Calculated properties

Sc4ZrN5 (I4/m), +1% equibiaxial strain in (100), other strain components zero / r2SCAN meta-GGA / density of states within about 0.2 eV of the Fermi level 0.146 states/eV per atom / energy relative to the unstrained cell 3.929 meV/atom / mean in-plane stress, positive in tension 5.326 GPa
YRu2Cd3 (P6/mmm) / HSE06 hybrid DFT / density of states within about 0.2 eV of the Fermi level 0.784 states/eV per atom
Ti5WCo4 (P4/mmm), pressure: 4 GPa / optB86b-vdW / density of states within about 0.2 eV of the Fermi level 1.048 states/eV per atom
CaCuO2 (Cmmm) / OFR2 / density of states within about 0.2 eV of the Fermi level 0.271 states/eV per atom